First-principles data

- FeRuBi$_2$O$_6$ (space group Pmm2, no. 25): DFT (LDA) (remark: doubtful) mean density of states in a window of roughly ±0.2 eV centred on E$_F$ 0.427 states/eV per atom, spin polarization ratio near the Fermi energy -56.43 %, largest atomic spin magnetic moment 3.473 μB